Crystal & Symmetry & Case & Theory & Result \\
\hline
Ga4 S1 Se1 Te2 & No. 156 & neutral point defect H_i, supercell of 32 atoms & PBE+D3(BJ) & displacement d_max of the most displaced host atom 0.726 angstrom \\
Mg1 O4 Sn3 & No. 107 & neutral point defect Va_O, supercell of 32 atoms & r2SCAN+D3(BJ) & mean outward relaxation of the nearest neighbours around the defect -0.024 angstrom; displacement d_max of the most displaced host atom 0.142 angstrom \\
hexagonal Gd2O3 & P-3m1 & (0001) surface, 17.5 Å film & r2SCAN & max. atomic spin moment m_s 6.835 μ_B \\
Nb1 O4 Sc1 & No. 88 & - & r2SCAN & formation energy from the elements -3.38 eV atom⁻¹ \\